| Crystal | Symmetry | Case | Theory | Remark | Result |
|---|---|---|---|---|---|
| SbGa2Al3As6 | P3m1 | - | HSE06 hybrid DFT | - | theoretical smallest direct gap 0.879 eV |
| Au2CuV | I-4m2 | - | MACE-MPA-0 (machine-learned potential) | not the ground state | formation energy 0.07 eV/atom |
| Ti4AuAsC2 | P-6m2 | on the lattice of Ti4AuAsN2 | DFT (PBEsol) | - | density of states within about 0.2 eV of the Fermi level 0.694 states/eV per atom |
| Mo6NbV | Amm2 | - | PET-OMAD-S (machine-learned potential) | without LO-TO splitting | highest zone-center phonon 269 cm-1 |
| C5Nb2RuW2 | P3m1 | - | DFT (PBEsol) | - | formation energy -0.08 eV/atom |
| CoGe2Hf | P4/nmm | biaxial ε_∥ = +1.5%, (110) plane | r2SCAN meta-GGA | without LO-TO splitting | highest zone-center phonon 311 cm-1 |
| AgAlCsF6 | C2 | - | optB88-vdW | - | density of states within about 0.2 eV of the Fermi level 0.743 states/eV per atom |
| Ge2Mo3Nb3Si | P-62m | - | DFT (PBEsol) | - | elastic constant C33 324.0 GPa; elastic constant C44 132.4 GPa; Poisson's ratio (Hill average) 0.287; longitudinal speed of sound in a polycrystal 6.510 km/s; transverse speed of sound in a polycrystal 3.556 km/s; elastic Debye temperature 473.8 K |
| LaMgNO | P4/mmm | - | r2SCAN+rVV10 | - | theoretical smallest direct gap 1.105 eV |
| Ba2BiIn6Sb | Amm2 | - | MS-B86bl | doubtful: it includes the strain energy of another functional's geometry | formation energy -0.38 eV/atom |
| Bi2InTl | I-42d | - | PBEsol+D3(BJ) | - | density of states within about 0.2 eV of the Fermi level 0.180 states/eV per atom |
| CdSeTeZn | I212121 | at 4 GPa | Stillinger-Weber (force field) | - | lowest optical phonon at the zone centre (negative if imaginary) 93.05 cm⁻¹ |
| BrCl5Fr2Mn2 | Amm2 | - | DFT (PBEsol) | not the ground state | electron effective mass 1.58 m_e |
| Pd5Ti3 | P4/mmm | - | DFT (PBEsol) | - | volume 15.0 Å³/atom |
| KLiRbIrH6 | F-43m | - | MS1 | - | electron effective mass 0.54 m_e |
| ordered GaP0.8Sb0.2 | Imm2 | - | rev-vdW-DF2 | - | hole mass (harmonic mean over directions) 0.274 m_e |